First-principles data

Compound & Space group & Case & Theory & Remark & Result \\
\hline
Ni(iPr-amd)2 adsorbed on Ni/Si-terminated NiSi(111) precovered with 3.9 CH3 per nm² & - & 1.54 nm² cell, iPr-amd: N,N'-diisopropylacetamidinate & r2SCAN+rVV10//rev-vdW-DF2 & the same calculation in rev-vdW-DF2 missed its lab check on clean surfaces; an adsorbed state may be short-lived; it binds differently on the clean surface & change in adsorption energy relative to the clean surface (positive = weaker binding) 2.71 eV \\
amorphous GaZnO_x (Ga/Zn = 1/2) & - & Zn atom (neighbours O at 1.93, 2.18 and 2.36 Å; H at 1.53 Å; nearest metal Zn at 2.83 Å; 1.53 Å from the defect) at an O vacancy holding two H (charge 0; as two H on metals; the missing O was bonded to 1 Ga and 3 Zn; nearest metals Ga at 1.8 Å, Zn at 2.1 Å, Zn at 2.2 Å, Zn at 3.1 Å and Zn at 3.2 Å) & LAK on r2SCAN geometries & such values missed their lab check; a learned potential made the glass; includes a lasting rearrangement of the glass & ⁶⁷Zn quadrupole coupling C_Q (eQV_zz/h) -52.6 MHz; ηQ 0.80 \\
amorphous GaZnO_x (Ga/Zn = 1/5) & - & Zn atom (bonded to 4 O at 1.94 to 2.06 Å), melt-quench model no. 7, without defects & r2SCAN with semicore states & such values missed their lab check; a learned potential made the glass & ⁶⁷Zn quadrupole coupling C_Q (eQV_zz/h) -15.7 MHz \\
the reaction Ru(chd)(CO)3(g) + 4/3 O3(g) → Ru(s) + C6H6(g) + 3 CO2(g) + H2O(g) & - & chd: 1,3-cyclohexadiene & r2SCAN+rVV10//rev-vdW-DF2 & this method missed its lab check, putting depositions too far uphill & E_elec(products) − E_elec(reactants) -11.69 eV; reaction free energy at 200 °C with each gas at 1 bar -13.22 eV; reaction free energy at 300 °C with each gas at 1 bar -13.55 eV; reaction free energy at 400 °C with each gas at 1 bar -13.87 eV \\
amorphous InGaZnO4 (cooled at 3 K/ps) & - & O atom (bonded to 1 In and 2 Ga at 1.84 to 2.16 Å), defect-free, quenched sample 6 & r2SCAN with semicore states & such values missed their lab check; a learned potential made the glass & C_Q(¹⁷O) 5.88 MHz \\
intermediate of the gas-phase reaction Ru(C2H5)Cp(CO)2 + Si(NH2)4 → Ru(C2H5)(NH2)(CO)2 + Si(NH2)3(cyclo[CHCHCHCHCH]) & - & singlet, with both the old and the new bonds; second reactant: a molecular model of an amino group; surface modeled: silicon nitride & ωB97X-D3(BJ) & - & scissile Ru–C bond distance 2.50 Å; Mayer bond index of the Ru-C bond that the reaction cleaves 0.60; scissile Si–N bond distance 1.95 Å; Mayer bond index of the Si-N bond that the reaction cleaves 0.77; r(Ru–N) for the bond made in the reaction 2.10 Å; Mayer bond order of the new Ru–N bond made by the reaction 0.51 \\
amorphous Al2O3 film on amorphous InGaZnO4 & - & O atom (bonded to 3 Ga at 1.88 to 1.98 Å; 2.3 Å from the defect's centre; 4.1 Å into the amorphous InGaZnO4 from the interface) at N on O's site with added H (charge +5; spin moment 1 μB; 3.7 Å into the amorphous InGaZnO4 from the interface) in a stack & hybrid DFT (HSE06) & one small model of the interface; includes a wider rearrangement of the stack; an unsure alignment; atoms move off their sites & IAO atomic charge of oxygen in the electronic ground state -0.76 e \\
rutile tin dioxide & P42/mnm & Sn-site Ca, charge +1, spin 3/2, about Cs symmetry, nucleus: Sn with 6 O at 2.00 to 2.13 Å, 2.13 Å from the atom with the most spin & hybrid DFT (HSE06) & the ground state is unsure; the isotropic part lacks core polarization & isotropic component of the tin-119 hyperfine tensor 48.1 MHz; anisotropic ¹¹⁹Sn hyperfine coupling constant b (A∥ = a + 2b) 1.63 MHz \\
pristine rhodium (111) substrate & - & C atom (bonded to 3 H and C) of intact adsorbed Pt(MeCp)Me3, areal coverage of 1.01 per square nanometer & RPBE ΔSCF on r2SCAN+rVV10 geometries & its lab check passed, but had no case like this; partly dissociated, with a bond stretched by over 18% & C 1s binding energy (referenced to the Fermi level, calibrated to one measured line) 284.03 eV \\
Pca2₁ ZrO2 with Mg on 3.12% and Mo on 3.12% of the cation sites & - & cell relaxed to zero stress, single Zr30MgMoO64 SQS, lowest-energy polarization inversion path found with no imposed uniformity, 32 f.u. & r2SCAN+rVV10 & - & volume per cation site (TS) 34.01 Å3; calculated electronic band gap (at the transition state) 2.68 eV \\
OH-terminated α-cristobalite SiO2(101) bearing 4.9 single Si–OH groups per square nanometer & - & C atom (bonded to 2 H, O and C; one of 5 alike) of intact adsorbed Nb(OEt)5, areal coverage of 0.61 per square nanometer & r2SCAN ΔSCF on r2SCAN+rVV10 geometries & not checked against measurements & core-level C 1s binding-energy shift (relative to C bonded to 2 H, O and C in gaseous Nb(OEt)5) -0.14 eV \\
Ga–As bond cleavage in Ga(OH)2(H2O)-AsH2 (a cluster model of GaAs) by HBr in aqueous solution & - & 3 additional explicit water molecules, 1 M preassociated etchant, incoming ligand binds to the metal first & ωB97M-V/SMD//B3LYP-D4 & this method missed its lab check; includes the metal's uptake of water; the metal may hold too few waters & electronic energy of the second reaction intermediate referenced to the free reactants (before bond cleavage, metal bearing a new non-water ligand) -72.4 kJ/mol \\
hexagonal La2O3 & P-3m1 & Hf on La's site next to interstitial O, charge -1, C3 but nearly C3v symmetry, local vibrational mode: the 2nd highest of 4, mostly of atoms other than the defect's O & DFT (r2SCAN) & the structure may be metastable in r2SCAN & normalised kinetic energy distribution (KED) weight in the mode for a neighbouring O atom 2.43 Å away from the defect's O 0.28; normalised kinetic energy distribution (KED) weight in the mode for a neighbouring O atom 2.99 Å away from the defect's O 0.19; normalised kinetic energy distribution (KED) weight in the mode for a neighbouring O atom 2.98 Å away from the defect's O 0.18; normalised kinetic energy distribution (KED) weight in the mode for a neighbouring O atom 3.02 Å away from the defect's O 0.18; fractional contribution of the defect's oxygen atom to the kinetic energy of the mode 0.02 \\
epitaxial Al0.25Ga0.75N on GaN(0001) with no misfit strain relaxation & - & Ga atom (bonded to 4 N at 1.88 to 2.34 Å; 2.0 Å from the defect's centre; 0.9 Å into the GaN from the interface at the N face (000-1) of GaN) at interstitial H (charge +1; 2.8 Å into the GaN from the interface at the N face (000-1) of GaN) in a stack & HSE06 ΔSCF & atoms' shifts narrowly missed their lab check; one small model of the interface; the alloy is an ordered stand-in & Ga 2p chemical shift relative to the same atom in the absence of the defect 1.13 eV \\
solid Ti(C18H15As)2Cl4 (C18H15As has SMILES c1ccc([As](c2ccccc2)c2ccccc2)cc1) & - & molecular crystal, space group P-1, Z = 1 per primitive cell, ordered model of a disordered crystal & PBE0-D4//rev-vdW-DF2 & the same calculation in rev-vdW-DF2 missed its lab check on differences between like compounds & static-lattice sublimation energy 239.8 kJ/mol; enthalpy change on sublimation at 298 K 236.0 kJ/mol; change in D4 dispersion energy on sublimation (static, gas minus crystal) 252.8 kJ/mol \\
Zn2SnO4 (P4122) with Al on 12.5% of the Zn sites (3.1×10²¹ cm⁻³) & - & periodic array of neutral dopants, site beside 6 O, at the undoped r2SCAN lattice, no spin-orbit coupling & TASK on r2SCAN geometries & not checked against measurements & ratio of doped to pristine band group velocity at the Fermi level, with supercell folding corrected for 0.95; Fermi-surface spectral weight of the unfolded band 96 %; proportion of the band's wavefunction weight on Al sites at E = EF 0.7 %; host band weight on the substitution site before doping (at the Fermi surface) 1.6 % \\